| compound | symmetry | case | functional | result |
|---|---|---|---|---|
| YRu2NiGa4 | R-3m | on the lattice of YCo2NiGa4 | r²SCAN | avg. NN distance rNN 2.516 Å; average nearest-neighbor distance at the 10-coordinate Ru site 2.604 Å |
| Ti₃Fe₄Ga | P4/mmm | (001) biaxial strain, ε∥ = +4.5%, ε⊥ = 0 | r²SCAN | avg. NN distance rNN 2.591 Å; distance from gallium to the closest atom in its first coordination shell 2.580 Å; maximum first-shell Ga–neighbour separation r_max 3.062 Å |
| GaP | Pa-3 | using the GaAs cell parameters | r²SCAN | avg. NN distance rNN 2.348 Å; average nearest-neighbor distance at the 4-coordinate P site 2.479 Å |
| Ge₄SiC₅ | Cm | uniaxially strained by +1.5% along [010], zero transverse strain | r²SCAN | avg. NN distance rNN 1.850 Å; distance from germanium to the closest atom in its first coordination shell 1.978 Å; maximum first-shell Ge–neighbour separation r_max 2.029 Å |
| Ti₇Bi | I4/mmm | (110) biaxial strain, ε∥ = +3%, ε⊥ = 0 | r²SCAN | avg. NN distance rNN 2.883 Å; distance from bismuth to the closest atom in its first coordination shell 2.882 Å; maximum first-shell Bi–neighbour separation r_max 3.172 Å |
| Nb₇Mo | P4/mmm | (110) biaxial strain, ε∥ = +1.5%, ε⊥ = 0 | r²SCAN | avg. NN distance rNN 2.837 Å; distance from niobium to the closest atom in its first coordination shell 2.807 Å; maximum first-shell Nb–neighbour separation r_max 3.403 Å |
| InAl₃PSb₃ | R3m | using the GaAl₃PSb₃ cell parameters | r²SCAN | avg. NN distance rNN 2.542 Å; average nearest-neighbor distance at the 4-coordinate In site 2.629 Å |
| fergusonite LuNbO₄ | C2/c | using the DyNbO₄ cell parameters | GGA-PBEsol | avg. NN distance rNN 1.955 Å; average nearest-neighbor distance at the 8-coordinate Lu site 2.338 Å |